interstitial O near the interface of SiO2 on 4H-SiC(1-100) (0.0 Å into the 4H-SiC from interface 2, bonded to 2 Si at charge +1, bonded to 2 Si at charge -2) was studied in DFT-HSE06 (remark: one site in one model; the defect moves or rebonds away from this site), where its net spin moment (charge state -2) equals 0.00 μB, its length of the O atom's shortest bond, to Si (charge state -2) equals 1.595 Å and its intrinsic atomic orbital (IAO) charge of the O atom (charge state -2) equals -0.90 e.